Computed values

At the DFT (r2SCAN) level, a nearest-neighbor Ca_{Al}–Zn_{Al} pair in AlN shows a lowest energy found relative to the nearest pair (charge -2, 4.37 Å apart) of -0.20 eV.
At the DFT (r2SCAN) level, In on Zn's site next to S on O's site in wurtzite ZnO (P63mc) shows a lowest energy found relative to the nearest pair (charge +1, 3.23 Å apart) of -0.30 eV, a lowest energy found relative to the nearest pair (charge +1, 3.79 Å apart) of -0.16 eV and a lowest energy found relative to the nearest pair (charge +1, 4.57 Å apart) of -0.08 eV.
According to DFT (r2SCAN), a nearest-neighbor As_{Ga}–Ga_{As} pair in AsGa has a lowest energy found relative to the nearest pair (charge 0, 4.7 Å apart) of 1.52 eV.
At the DFT (r2SCAN) level, a nearest-neighbor C_{Ge}–In_{Ge} pair in Ge shows a lowest energy found relative to the nearest pair (charge -1, 4.01 Å apart) of 0.52 eV, a lowest energy found relative to the nearest pair (charge -1, 4.71 Å apart) of 0.67 eV and a lowest energy found relative to the nearest pair (charge -1, 5.68 Å apart) of 0.61 eV.